compound & case & functional & remark & ⁷¹Ga quadrupolar coupling constant C_Q [MHz] \\
\hline
amorphous-phase InGaZnO₄ & Ga atom (bonded to 4 O at 1.83 to 1.86 Å) (the lower in coupling of 2 such), sample 1, generated by quenching, no defect introduced & LAK on r2SCAN geometries & such values missed their lab check; a learned potential made the glass & -10.2 \\